- Si0.71B0.2Al0.09O1.35N0.34 glass: r²SCAN+rVV10 (remark: a learned potential made the glass) high-frequency dielectric constant ε∞ 2.44, ε_static 4.59
- Hf0.74Mg0.19Al0.07O0.74N0.69 glass: r²SCAN+rVV10 (remark: a learned potential made the glass) high-frequency dielectric constant ε∞ 5.44, ε_static 21.9
- amorphous MgAl2O4: r²SCAN+rVV10 (remark: a learned potential made the glass) high-frequency dielectric constant ε∞ 2.76, ε_static 8.75
- Se78As22 glass: r²SCAN+rVV10 (remark: a learned potential made the glass) high-frequency dielectric constant ε∞ 7.78, ε_static 10.3
- Se37Ge26Te19Si18 glass: r²SCAN+rVV10 (remark: a learned potential made the glass) high-frequency dielectric constant ε∞ 8.73, ε_static 14.0
- Se42S24Ge23Sb11 glass: r²SCAN+rVV10 (remark: a learned potential made the glass) high-frequency dielectric constant ε∞ 6.20, ε_static 9.91
- S50Se36Ge14 glass: r²SCAN+rVV10 (remark: a learned potential made the glass) high-frequency dielectric constant ε∞ 5.45, ε_static 6.63
- S67Se19Ge14 glass: r²SCAN+rVV10 (remark: a learned potential made the glass) high-frequency dielectric constant ε∞ 4.81, ε_static 5.66
- SnO2–HfO2–In2O3 glass (71.7 mol% SnO2, 19.6 mol% HfO2, 8.7 mol% In2O3): r²SCAN+rVV10 (remark: a learned potential made the glass) high-frequency dielectric constant ε∞ 4.32, ε_static 16.0
- Te61Si22In17 glass: r²SCAN+rVV10 (remark: a learned potential made the glass) high-frequency dielectric constant ε∞ 9.76, ε_static 15.4
- Ta2O5–ZrO2–Al2O3 glass (57.6 mol% Ta2O5, 30.5 mol% ZrO2, 11.9 mol% Al2O3): r²SCAN+rVV10 (remark: a learned potential made the glass) high-frequency dielectric constant ε∞ 4.22, ε_static 18.6
- SiO1.53N0.31 glass: r²SCAN+rVV10 (remark: a learned potential made the glass; the cells have voids) high-frequency dielectric constant ε∞ 2.44, ε_static 4.57
- HfO2-SiO2 glass (molar ratio 93:7): r²SCAN+rVV10 (remark: a learned potential made the glass) high-frequency dielectric constant ε∞ 4.22, ε_static 18.6
- HfO2-GeO2 glass (molar ratio 76:24): r²SCAN+rVV10 (remark: a learned potential made the glass) high-frequency dielectric constant ε∞ 3.96, ε_static 15.0
- TiO2-HfO2 glass (molar ratio 92:8): r²SCAN+rVV10 (remark: a learned potential made the glass) high-frequency dielectric constant ε∞ 5.54, ε_static 28.3
- B20C38N18Si24 glass (3.048 g/cm3): r²SCAN+rVV10 (remark: a learned potential made the glass) high-frequency dielectric constant ε∞ 8.50, ε_static 14.3
- ZrO2-TiO2 glass (molar ratio 64:36): r²SCAN+rVV10 (remark: a learned potential made the glass) high-frequency dielectric constant ε∞ 5.04, ε_static 26.4
- Si35Se34Ge31 glass: r²SCAN+rVV10 (remark: a learned potential made the glass) high-frequency dielectric constant ε∞ 11.3, ε_static 14.8
- Hf0.8Y0.12Sr0.08O1.7N0.11 glass: r²SCAN+rVV10 (remark: a learned potential made the glass) high-frequency dielectric constant ε∞ 4.31, ε_static 19.7
- amorphous Si59Al41 oxynitride with 59% N: r²SCAN+rVV10 (remark: a learned potential made the glass) high-frequency dielectric constant ε∞ 3.51, ε_static 8.71
- Ge29Se27As22S22 glass: r²SCAN+rVV10 (remark: a learned potential made the glass) high-frequency dielectric constant ε∞ 7.85, ε_static 11.9
- Si0.68Y0.2Al0.12O0.57N0.85 glass: r²SCAN+rVV10 (remark: a learned potential made the glass) high-frequency dielectric constant ε∞ 3.74, ε_static 10.3
- Ta2O5–La2O3–Nb2O5 glass (50 mol% Ta2O5, 25 mol% La2O3, 25 mol% Nb2O5): r²SCAN+rVV10 (remark: a learned potential made the glass) high-frequency dielectric constant ε∞ 4.23, ε_static 21.3
- Ga2O3–SnO2–ZnO glass (21.2 mol% Ga2O3, 40 mol% SnO2, 38.8 mol% ZnO): r²SCAN+rVV10 (remark: a learned potential made the glass) high-frequency dielectric constant ε∞ 4.00, ε_static 13.8